DFT results

DFT (r2SCAN) run on Ba4Zn6F19 (space group #197) finished: plasma energy = 1.98 eV, rms electron group velocity at EF = 5.71 ×10⁵ m/s, interconnect figure of merit ρλ = 71.9 ×10⁻¹⁶ Ω m²